Calculated properties

* monoclinic Ni(NH3)2I2 in Cm: r2SCAN+rVV10 max. atomic moment 1.40 Bohr magnetons, magnetic polarization J 0.00 T, ferromagnetic stabilization energy relative to the lowest competing magnetic order -63.7 meV per magnetic atom
* tetragonal MnCoIrSi in P4_2/mmc: DFT-r2SCAN max. atomic moment 3.47 Bohr magnetons, magnetic polarization J 1.18 T, abs((N_↑ − N_↓)/(N_↑ + N_↓)) at EF 100 %, ferromagnetic stabilization energy relative to the lowest competing magnetic order 152 meV per magnetic atom
* tetragonal Li2AgF4 in I4/mmm: DFT-r2SCAN max. atomic moment 0.29 Bohr magnetons, magnetic polarization J 0.00 T, ferromagnetic stabilization energy relative to the lowest competing magnetic order -23 meV per magnetic atom
* triclinic Ba2Ni3F12 in P-1: r2SCAN+U (remark: the magnetic order is undecided) max. atomic moment 1.75 Bohr magnetons, magnetic polarization J 0.20 T, ferromagnetic stabilization energy relative to the lowest competing magnetic order 0.0 meV per magnetic atom
* hexagonal Li2Fe3Ni9P7 in P-6: DFT-r2SCAN max. atomic moment 2.57 Bohr magnetons, magnetic polarization J 0.00 T, abs((N_↑ − N_↓)/(N_↑ + N_↓)) at EF 0.0 %, ferromagnetic stabilization energy relative to the lowest competing magnetic order -39.2 meV per magnetic atom
* EuRhH2 in P4/mmm: DFT-r2SCAN max. atomic moment 6.66 Bohr magnetons, magnetic polarization J 1.61 T, abs((N_↑ − N_↓)/(N_↑ + N_↓)) at EF 76 %, ferromagnetic stabilization energy relative to the lowest competing magnetic order 14 meV per magnetic atom
* triclinic Mn2FeO6 in P1: r2SCAN+U (remark: the magnetic order is undecided) max. atomic moment 3.88 Bohr magnetons, magnetic polarization J 0.55 T, ferromagnetic stabilization energy relative to the lowest competing magnetic order -7.2 meV per magnetic atom
* orthorhombic CuCoSeCl in I2_12_12_1: DFT-r2SCAN max. atomic moment 2.29 Bohr magnetons, magnetic polarization J 0.00 T, ferromagnetic stabilization energy relative to the lowest competing magnetic order -72 meV per magnetic atom
* rhombohedral MgCr2VO6 in R3: DFT-PBE max. atomic moment 2.23 Bohr magnetons, magnetic polarization J 0.12 T, abs((N_↑ − N_↓)/(N_↑ + N_↓)) at EF 100 %, ferromagnetic stabilization energy relative to the lowest competing magnetic order -19.2 meV per magnetic atom
* tetragonal Cs2HgCrCl6 in I4/mmm: r2SCAN+U+rVV10 max. atomic moment 3.36 Bohr magnetons, magnetic polarization J 0.00 T, ferromagnetic stabilization energy relative to the lowest competing magnetic order -3 meV per magnetic atom
* orthorhombic CrAsO4 in Cmmm: r2SCAN+U+rVV10 max. atomic moment 2.35 Bohr magnetons, magnetic polarization J 0.00 T, ferromagnetic stabilization energy relative to the lowest competing magnetic order -45 meV per magnetic atom
* rhombohedral Mn2VTe3 in R3m: DFT-PBE max. atomic moment 4.18 Bohr magnetons, magnetic polarization J 0.25 T, abs((N_↑ − N_↓)/(N_↑ + N_↓)) at EF 1 %, ferromagnetic stabilization energy relative to the lowest competing magnetic order -137 meV per magnetic atom
* triclinic KTi2F6 in P-1: r2SCAN+U (remark: the magnetic order is undecided) max. atomic moment 1.10 Bohr magnetons, magnetic polarization J 0.26 T, abs((N_↑ − N_↓)/(N_↑ + N_↓)) at EF 100 %
* tetragonal KNi2P2 in P4/mmm: r2SCAN+rVV10 max. atomic moment 0.54 Bohr magnetons, magnetic polarization J 0.15 T, abs((N_↑ − N_↓)/(N_↑ + N_↓)) at EF 9 %, ferromagnetic stabilization energy relative to the lowest competing magnetic order 1 meV per magnetic atom
* hexagonal LaCo4Ni in P-6m2: DFT-r2SCAN max. atomic moment 1.82 Bohr magnetons, magnetic polarization J 0.88 T, abs((N_↑ − N_↓)/(N_↑ + N_↓)) at EF 61 %, ferromagnetic stabilization energy relative to the lowest competing magnetic order 38 meV per magnetic atom
* monoclinic Na2NiMn4Cl13 in C2/m: r2SCAN+U (remark: the magnetic order is undecided) max. atomic moment 4.41 Bohr magnetons, magnetic polarization J 0.52 T, ferromagnetic stabilization energy relative to the lowest competing magnetic order 0.0 meV per magnetic atom
* Cu2Sb-type MnZnSb: DFT-r2SCAN max. atomic moment 3.76 Bohr magnetons, magnetic polarization J 0.00 T, abs((N_↑ − N_↓)/(N_↑ + N_↓)) at EF 0.0 %, ferromagnetic stabilization energy relative to the lowest competing magnetic order -64.4 meV per magnetic atom
* ThMn4P2 in P42/mnm: r2SCAN+rVV10 max. atomic moment 3.12 Bohr magnetons, magnetic polarization J 0.00 T, abs((N_↑ − N_↓)/(N_↑ + N_↓)) at EF 0.0 %, ferromagnetic stabilization energy relative to the lowest competing magnetic order -99 meV per magnetic atom
* orthorhombic Ti3MnRh2Si3 in Amm2: DFT-r2SCAN max. atomic moment 2.54 Bohr magnetons, magnetic polarization J 0.11 T, abs((N_↑ − N_↓)/(N_↑ + N_↓)) at EF 0.0 %, ferromagnetic stabilization energy relative to the lowest competing magnetic order 13 meV per magnetic atom
* LiNiCrO3 in C2/m: r2SCAN+U max. atomic moment 2.45 Bohr magnetons, magnetic polarization J 0.00 T, ferromagnetic stabilization energy relative to the lowest competing magnetic order -27 meV per magnetic atom
* rhombohedral LuScFe3Co in R-3m: DFT-r2SCAN max. atomic moment 2.61 Bohr magnetons, magnetic polarization J 0.89 T, abs((N_↑ − N_↓)/(N_↑ + N_↓)) at EF 2 %, ferromagnetic stabilization energy relative to the lowest competing magnetic order 181 meV per magnetic atom
* monoclinic TlCr2F7 in C2/m: r2SCAN+rVV10 max. atomic moment 2.37 Bohr magnetons, magnetic polarization J 0.00 T, ferromagnetic stabilization energy relative to the lowest competing magnetic order -33 meV per magnetic atom
* trigonal K4MnSCl4 in P3m1: r2SCAN+rVV10 max. atomic moment 4.22 Bohr magnetons, magnetic polarization J 0.00 T, ferromagnetic stabilization energy relative to the lowest competing magnetic order -95 meV per magnetic atom
* rhombohedral RuV(BO3)2 in R-3: r2SCAN+U max. atomic moment 1.58 Bohr magnetons, magnetic polarization J 0.13 T, ferromagnetic stabilization energy relative to the lowest competing magnetic order -16 meV per magnetic atom